First-principles data

We ran TASK on r2SCAN+rVV10 geometries on 2H-MoS2 (P63/mmc) with Fe on 4.17% of the Mo sites (7.7×10²⁰ cm⁻³) (bulk layered crystal, periodic array of neutral dopants, at the undoped r2SCAN+rVV10 lattice, site symmetry mm2, no spin-orbit coupling) (remark: not checked against measurements; another form is close in energy, and other methods may prefer it) and found that its calculated mean energy of the minority-spin Fe d level in the gap (above the valence band edge) is 1.03 eV, its calculated bottom of the minority-spin Fe d level in the gap (above the valence band edge) is 0.62 eV, its calculated top of the minority-spin Fe d level in the gap (above the valence band edge) is 1.19 eV, its filling of the minority-spin Fe d level in the gap is 0.0 % and its share on Fe of the minority-spin Fe d level in the gap is 49 %.